Calculated properties

Task: estimate the r²SCAN result for the Zr_Al–H_i complex in alpha-Al2O3 (q = 0).
Answer: O Bader charge averaged over 3 atoms located 3.1 Å from the center of the defect -1.68 e and Bader charge on a single Al atom at 3.7 Å from the defect centre 2.51 e